Calculated properties

Task: estimate the r2SCAN+rVV10 result for amorphous antimony-tellurium-selenium (16 at.% Sb, 34 at.% Te and 50 at.% Se) (remark: a learned potential made the glass; this method failed its lab check; its conductivities tend to be low).
Answer: AF thermal conductivity at 100 K 0.134 W/(m·K), AF thermal conductivity at 150 K 0.140 W/(m·K), AF thermal conductivity at 200 K 0.142 W/(m·K), AF thermal conductivity at 250 K 0.143 W/(m·K), AF thermal conductivity at 400 K 0.145 W/(m·K) and AF thermal conductivity at 500 K 0.145 W/(m·K)

Q: What does r2SCAN with HSE06's shift give for amorphous SiC0.724 (2.380 g/cc) (remark: a learned potential made the glass; this method failed a lab check: refractive index)?
A: The real part of the refractive index at 633 nm is 3.160.

Q: What does HSE06 give for O(i) in amorphous Y2O3 (mean over sites, Fermi level at the valence band's top, against O2 molecules) (remark: this method failed its lab check; a learned potential made the glass)?
A: The formation energy E^f[X^q] at q = 0 is 0.13 eV, the formation energy E^f[X^q] at q = -1 is 2.23 eV and the formation energy E^f[X^q] at q = -2 is 3.46 eV.

Q: What does r2SCAN+rVV10 give for amorphous Ge33Te67 (remark: a learned potential made the glass)?
A: The ρ is 5.43 g/cm³.